Computed values

Tl2S3 in Cc; r2SCAN; density 5.94 g/cm³; formation energy with respect to competing phases 123 meV/atom; crystal binding energy relative to isolated atoms 2.76 eV per atom